At the r2SCAN+rVV10 level, an O atom (bonded to C; O-C 1.18 Å; one of 4 alike) of intact adsorbed dicobalt hexacarbonyl tert-butylacetylene on uncovered (111) face of iridium (areal coverage of 0.63 per square nanometer) (remark: partly dissociated, with a bond stretched by over 18%; at best metastable, as a reacted form is lower) shows a z − z(top heavy atom of the adsorbate-free surface) of 2.8 Å.

At the r2SCAN+rVV10 level, an N atom (bonded to 2 C and Sn; N-C 1.44 to 1.45 Å, N-Sn 2.07 Å) of intact adsorbed Sn(NMe2)4 on hydroxylated m-HfO$_2$($\bar{1}$11) with terminal and bridging OH coverages of 2.3 and 2.3 nm⁻² (areal coverage of 0.76 per square nanometer) (remark: at best metastable, as a reacted form is lower) shows a z − z(top heavy atom of the adsorbate-free surface) of 3.1 Å.

At the r2SCAN+rVV10 level, an O atom (in C3H7AlO; bonded to C and Al) of the adsorbed product of the step O-H* + O-AlMe(OiPr)* → (O)2Al(OiPr)* + CH4 (earlier: AlMe2(OiPr) monomer binds at O-H and loses Me as CH4) on hydroxylated α-Al2O3(0001), with 15.3 bridging OH per nm² (coverage 0.73 per nm²) (remark: the product may have lower forms) shows a z − z(top heavy atom of the adsorbate-free surface) of 2.3 Å.

At the r2SCAN+rVV10 level, an O atom (bonded to C, and to Zr of the surface; O-C 1.29 Å, O-surface Zr 2.16 Å) of intact adsorbed CoCp(CO)2 on bare monoclinic ZrO2(-111) (coverage 0.75 per nm²) shows a z − z(top heavy atom of the adsorbate-free surface) of 1.2 Å.

At the r2SCAN+rVV10 level, an N atom (in C9H17HfN2; bonded to 2 C and Hf; N-C 1.41 to 1.44 Å, N-Hf 2.12 Å) of reacted HfCp(NMe2)3 (split into C9H17HfN2 (on O) and C2H6N (on Sn)) on bare (110) surface of rutile SnO$_2$ (areal coverage of 0.78 per square nanometer) (remark: other products may be lower) shows a z − z(top heavy atom of the adsorbate-free surface) of 2.1 Å.

According to r2SCAN+rVV10, a Cl atom (bonded to Ta; Cl-Ta 2.30 Å; one of 4 alike) of intact adsorbed TaCl5 on β-Si$_3$N$_4$ (0001) surface holding 6.0 F atoms and 6.0 NH species per nm² (areal coverage of 0.67 per square nanometer) has a z − z(top heavy atom of the adsorbate-free surface) of 2.0 Å.

According to r2SCAN+rVV10, a C atom (bonded to O and Co; one of 2 alike) of intact adsorbed dicobalt hexacarbonyl tert-butylacetylene on uncovered (111) face of rhodium (areal coverage of 1.01 per square nanometer) (remark: partly dissociated, with a bond stretched by over 18%; at best metastable, as a reacted form is lower) has a z − z(top heavy atom of the adsorbate-free surface) of 3.9 Å.